Computed values

Crystal, Symmetry, Case, Functional, Remark, Result
4H-silicon carbide, P6_3mc, "Ga substituting for Si paired with B substituting for Si (Ga_Si–B_Si), 4H polytype, charge 0, C1 symmetry, local vibrational mode: the highest of 2, mostly of atoms other than the defect's B, in a phonon gap", DFT-r2SCAN, "its lab check passed, but had no case like this", isotope shift of the harmonic wavenumber (¹⁰B in place of ¹¹B at the defect's B) 1.4 cm-1
HZO, Pc, "H at an interstitial site paired with La substituting for Zr (H_i–La_Zr), polar orthorhombic phase, Hf and Zr in alternate (001) planes, charge -2, C1 symmetry, local vibrational mode: the 3rd highest of 3", DFT-r2SCAN, -, isotope shift of the harmonic wavenumber (D in place of the defect's H) -289.9 cm-1; harmonic H/D wavenumber ratio (D in place of the defect's H) 1.346; isotope shift of the harmonic wavenumber (¹⁸O in place of ¹⁶O at an O 2.21 Å from the defect's H) -1.7 cm-1
hexagonal gallium nitride, -, "F at an interstitial site paired with P substituting for N (F_i–P_N), charge +3, C1 symmetry, local vibrational mode: the highest of 5, mainly a stretch of N-P", DFT-r2SCAN, the structure may be metastable in r2SCAN, isotope shift of the harmonic wavenumber (¹⁵N in place of ¹⁴N at an N 1.71 Å from the defect's P) -20.2 cm-1